Computed values

DFT (PBEsol) predicts that MgZn3O4 in Pmc21 (+1.5% shear strain between [010] and [001]) has a m_e* of 0.21 m₀.
DFT (PBEsol) gives post-perovskite aluminum(III) oxide a m_e* of 0.35 m₀.
DFT (r2SCAN) gives K4F3Br in Pmmm, no. 47 a m_e* of 0.51 m₀.
DFT (PBEsol) gives K3AgH4 in Imm2 a m_e* of 0.69 m₀.
LMBJ predicts that Cd4SSeTe2 in P-4m2, no. 115 has a m_e* of 0.17 m₀.
hybrid DFT (HSE06) predicts that Li2CaMgBr6 in R3, no. 146 has a m_e* of 0.34 m₀.
hybrid DFT (HSE06) predicts that CsCu2P in I41/amd (at 2 GPa) has a m_e* of 0.40 m₀.
DFT (PBEsol) gives HfZr2Pt4Bi4 in Aem2, no. 39 (remark: doubtful: the gap is so narrow that the bands may be inverted) a m_e* of 0.22 m₀.